Simulation summary

Within DFT-HSE06, CsNaPdH2 (I4mm) (+0.75% biaxial strain in the (001) plane) is found to have a calculated minimum vertical band gap of 1.627 eV.
Within DFT (LDA), Y₂Se₃ (P3̄m1, trigonal) is found to have a cell volume per atom of 25 Å3/atom.
Within HSE06+D3, Mo₂WSe₆ (Cm, monoclinic) (pressurized to 1.5 GPa) is found to have a softest optical mode frequency at q = 0 (negative if unstable) of 120.3 cm^-1.
Within PET-OMat-S (machine-learned potential), Rb3KI4 (Cmmm) is found to have a heat of formation of -1.6 eV atom⁻¹.
Within SevenNet-0 (machine-learned potential), Ta₃Pd₂ (I4/mmm, tetragonal) is found to have a softest optical mode frequency at q = 0 (negative if unstable) of 75.77 cm^-1.
Within DFT-PBEsol, Ru2Al3 (I4/mmm) is found to have a cell volume per atom of 13 Å3/atom.
Hf4SnPbAs6 (I-42m) was studied in rMS-RPBEl, where its cell volume per atom equals 20 Å3/atom.
Within MACE-MPA-0 (machine-learned potential), LaPdIn2Si (Imm2) is found to have a heat of formation of -0.5 eV atom⁻¹.
Within DFT-PBEsol, Sr₂IrPtN₂ (Pmmm, orthorhombic) is found to have an intrinsic resistivity at 300 K of 4 μΩ-cm.
LaZn₃In (I4mm, tetragonal) was studied in DFT-PBEsol, where its bulk modulus B equals 74 GPa.
Mg2HgZnTe2Se2 (Pmm2) was studied in r²SCAN+D3(BJ), where its electron band mass equals 0.14 m₀.
Within MACE-MPA-0 (machine-learned potential), SrFePtP₂ (I4̄m2, tetragonal) is found to have a Voigt–Reuss–Hill shear modulus of 28.89 GPa, an E_VRH of 76.07 GPa, a C11 of 159.5 GPa, a C12 of 38.84 GPa, a C13 of 48.74 GPa and a C33 of 71.40 GPa.
Within DFT-HSE06, Sr2RuGa (R3m) is found to have a cell volume per atom of 33 Å3/atom.
Within DFT-PBEsol, MoSi2-type Au2Al (I4/mmm) (+3% biaxial strain in the (110) plane, other dimensions held) is found to have a softest optical mode frequency at q = 0 (negative if unstable) of 61.58 cm^-1.
Within r²SCAN+SOC, CdZn₂WAs₄ (I4̄2m, tetragonal) is found to have a density of states N(E) averaged over approximately E_F ± 0.2 eV of 0.136 states/eV per atom.
BiGaSO6 (P312) was studied in DFT-r2SCAN (remark: doubtful: two programs disagree under PBEsol), where its total (electronic + ionic) dielectric constant equals 40.
Within DFT-PBEsol, chalcopyrite AgAlSe₂ (I4̄2d, tetragonal) (+2% strain along [001], no Poisson relaxation) is found to have a strain energy of 2.158 meV per atom and a tension-positive uniaxial stress of 1.428 GPa.
Within DFT-PBEsol, K₂Mg₂PSb (P4mm, tetragonal) is found to have a C33 of 40.43 GPa, a C44 of 13.27 GPa, a Poisson's ratio (Hill) of 0.227, a v_L (polycrystal) of 4.293 km s⁻¹, an isotropic aggregate V_S of 2.550 km s⁻¹ and a Debye characteristic temperature from elastic data of 277.3 K.
Within DFT-PBEsol, Ti₃Mg₂ (R3̄m, rhombohedral) (-2.4% biaxial strain parallel to (0001)) is found to have a softest optical mode frequency at q = 0 (negative if unstable) of 151.1 cm^-1.
Within DFT-HSE06, Zr₂PtSi₂ (P4/mbm, tetragonal) is found to have a density of states N(E) averaged over approximately E_F ± 0.2 eV of 0.356 states/eV per atom.
CdIn₂SiO₆ (R3̄, rhombohedral) was studied in PET-MAD-S 1.6 (machine-learned potential), where its softest optical mode frequency at q = 0 (negative if unstable) equals 102.3 cm^-1, its average lattice thermal conductivity at 300 K equals 6.785 W/m-K, its 300 K lattice thermal conductivity (LTC) transverse to the c axis equals 6.293 W/m-K, its lattice contribution to the c-axis thermal conductivity at 300 K equals 7.770 W/m-K and its lattice thermal conductivity (κ_xx + κ_yy + κ_zz)/3 at 300 K with one isotope per element equals 6.816 W/m-K.
Ba₂ZnO₂BrCl (Cm, monoclinic) was studied in HISS+SOC, where its bulk modulus B equals 39 GPa.
Within sX-LDA, ZrTiPt₂Si₂ (P4̄m2, tetragonal) (-3% biaxial strain parallel to (001)) is found to have a cell volume per atom of 17 Å3/atom.
In₅Ga₂As₃Sb₄ (R3m, rhombohedral) was studied in DFT-r2SCAN (remark: doubtful), where its lattice contribution to the c-axis thermal conductivity at 300 K equals 6.425 W/m-K.